Computed values

Calculations on Ga4Bi3As [P-43m, No. 215] with r2SCAN+rVV10 yield a shear modulus G of 27 GPa and an elastic modulus of 69 GPa. Calculations on Hf5Te4 (110)/Mo (110) with r2SCAN+rVV10 yield an interface separation energy of 2.47 J/m², a smallest cross-interface atomic separation of 2.77 Å and a ΔΦ (Hf5Te4 relative to Mo) of -1.16 eV. Calculations on Zn0.875Cd0.125Se/Hg0.125Zn0.875Se on Zn0.875Cd0.125Se(001) with HSE06 with spin–orbit coupling yield a conduction band discontinuity ΔE_c (positive if higher in Hg0.125Zn0.875Se) of -0.180 eV, a valence band discontinuity ΔE_v (positive if higher in Zn0.875Cd0.125Se) of -0.108 eV, a theoretical band gap of Zn0.875Cd0.125Se of 2.14 eV and a theoretical band gap of Hg0.125Zn0.875Se of 1.85 eV. Calculations on Lu3W deposited on a-SiO2 with r2SCAN with HSE06 band edges (remark: a learned potential made the glass; doubtful) yield a p-type SBH of 5.98 eV. Calculations on Cu2ZnGeSe4 (001) grown on InVO4 (011) with r2SCAN+rVV10 with HSE06 band edges yield a valence band discontinuity ΔE_v (positive if higher in Cu2ZnGeSe4) of 3.43 eV and a conduction band discontinuity ΔE_c (positive if higher in Cu2ZnGeSe4) of -0.422 eV. With r2SCAN+rVV10, we obtain for downeyite (SeO2) a ΔE_f of -0.75 eV/atom. As measured, it has a formation enthalpy of -0.781 eV/atom. Calculations on In2AlN3 [Cmc2_1, No. 36] with an optimally tuned hybrid (PBE-based) yield a tuned fraction of short-range exact exchange of 20.0 % and a mean-square spread of the Wannier orbital chosen for optimal tuning of 2.01 Å². With r2SCAN+rVV10, we obtain for PtO2 (010)/Y2MoO6 (010) an interface separation energy of 2.58 J/m², a smallest cross-interface atomic separation of 1.95 Å and an interfacial dipole shift of 2.06 eV. Calculations on fcc Co (110)/Rb2SnCl6 (110), coincidence cell 3 with r2SCAN+rVV10 yield a smallest cross-interface atomic separation of 2.25 Å and an interfacial dipole shift of 0.0681 eV. With r2SCAN+rVV10, we obtain for PtCoO2 (0001)/AgInO2 (01-12) (remark: this method failed a lab check: work of separation) an interface separation energy of 2.86 J/m². With r2SCAN+rVV10, we obtain for KNiF3 (100)/RuS2 (100) an interface separation energy of 1.13 J/m², a smallest cross-interface atomic separation of 2.31 Å and an interfacial dipole shift of 0.724 eV. With r2SCAN+rVV10 with HSE06 band edges, we obtain for LaOBr (001) grown on MoSe2 (0001) a valence band discontinuity ΔE_v (positive if higher in LaOBr) of -2.27 eV and a conduction band discontinuity ΔE_c (positive if higher in LaOBr) of 1.35 eV. With r2SCAN+rVV10 with HSE06 band edges, we obtain for Te (10-10) grown on RuAs2 (101) a valence band discontinuity ΔE_v (positive if higher in Te) of 0.298 eV and a conduction band discontinuity ΔE_c (positive if higher in Te) of -0.289 eV. With r2SCAN+rVV10, we obtain for Gd2BiO2 (001)/AlSb (100) a smallest cross-interface atomic separation of 3.11 Å and an interfacial dipole shift of 0.0678 eV. With HSE06 with spin–orbit coupling, we obtain for the Si/SiGe (Ge content 59.375%) heterojunction, strained to Si (001) a conduction band discontinuity ΔE_c (positive if higher in Si0.40625Ge0.59375) of 0.210 eV, a valence band discontinuity ΔE_v (positive if higher in Si) of -0.620 eV, a theoretical band gap of Si of 1.12 eV and a theoretical band gap of Si0.40625Ge0.59375 of 0.713 eV. Calculations on K3As (0001) grown on BaSnO3 (100) with r2SCAN+rVV10 with HSE06 band edges yield a valence band discontinuity ΔE_v (positive if higher in K3As) of 2.17 eV and a conduction band discontinuity ΔE_c (positive if higher in K3As) of 0.310 eV. Calculations on the ZrH2 (101)/hexagonal CdSe (10-10) interface with r2SCAN+rVV10 with HSE06 band edges (remark: this method failed a lab check: a barrier's change between two metals on one substrate) yield an n-type SBH of -0.0139 eV and a p-type SBH of 1.47 eV. With r2SCAN+rVV10 with HSE06 band edges, we obtain for TlCl (110) grown on cubic ZnS (110) a valence band discontinuity ΔE_v (positive if higher in TlCl) of -0.578 eV and a conduction band discontinuity ΔE_c (positive if higher in TlCl) of -1.72 eV. With r2SCAN+rVV10, we obtain for P21/c MoO2(100) on I4/mcm W2B(101), fit 2 an interface separation energy of 2.80 J/m², a smallest cross-interface atomic separation of 1.93 Å and a ΔΦ (MoO2 relative to W2B) of -0.178 eV. Calculations on molybdenum in aluminum at 550 K with r2SCAN yield a volume change per dissolved impurity atom of -2.62 Å3. With r2SCAN+rVV10 with HSE06 band edges, we obtain for InTaO4 (010) grown on Ca2Al2O5 (010) a valence band discontinuity ΔE_v (positive if higher in InTaO4) of -1.04 eV and a conduction band discontinuity ΔE_c (positive if higher in InTaO4) of -0.965 eV. Calculations on In (101) on a Zr-terminated CaZrO3 (010) (orthorhombic perovskite structure) substrate with r2SCAN+rVV10 yield an interface spacing of 2.57 Å. Calculations on Mg (0001)/Co2MnGe (111) with r2SCAN+rVV10 yield an interface separation energy of 2.85 J/m², a smallest cross-interface atomic separation of 2.53 Å and a ΔΦ (Mg relative to Co2MnGe) of -0.206 eV. With r2SCAN+rVV10, we obtain for Pd4S (100)/Ca2SnO4 (010) (remark: this method failed a lab check: work of separation) an interface separation energy of 1.84 J/m². With r2SCAN+rVV10, we obtain for Ta3AlC2 (0001)/ZrAl3 (101) an interface separation energy of 3.97 J/m², a smallest cross-interface atomic separation of 2.50 Å and a ΔΦ (Ta3AlC2 relative to ZrAl3) of 0.927 eV. Calculations on ZrS2 (0001)/Cu2CdSnTe4 (001) with r2SCAN+rVV10 yield an interface separation energy of 0.332 J/m², a smallest cross-interface atomic separation of 2.28 Å and an interfacial dipole shift of 0.733 eV. With r2SCAN+rVV10, we obtain for CuScO2 (11-22)/Ge (100), coincidence cell 3 an interface separation energy of 1.44 J/m², a smallest cross-interface atomic separation of 1.85 Å and an interfacial dipole shift of -0.500 eV. Calculations on TiC (100)/LuNbO4 (110) with r2SCAN+rVV10 yield a smallest cross-interface atomic separation of 2.12 Å and an interfacial dipole shift of 1.20 eV. Calculations on the TiRu (110)/SrBi2O4 (100) interface with r2SCAN+rVV10 with HSE06 band edges (remark: this method failed a lab check: a barrier's change between two metals on one substrate) yield an n-type SBH of 0.187 eV and a p-type SBH of 3.35 eV. Calculations on the Ag (100)/CaHBr (001) interface with r2SCAN+rVV10 with HSE06 band edges (remark: this method failed a lab check: a barrier's change between two metals on one substrate) yield an n-type SBH of 1.41 eV and a p-type SBH of 3.75 eV. Calculations on CuInO2 (01-12) grown on hexagonal CdS (10-10) with r2SCAN+rVV10 with HSE06 band edges yield a valence band discontinuity ΔE_v (positive if higher in CuInO2) of 0.817 eV and a conduction band discontinuity ΔE_c (positive if higher in CuInO2) of 0.312 eV. Calculations on Si2CN4 (100)/SrCaSn (100) with r2SCAN+rVV10 yield an interface separation energy of 1.45 J/m², a smallest cross-interface atomic separation of 2.28 Å and an interfacial dipole shift of 1.80 eV.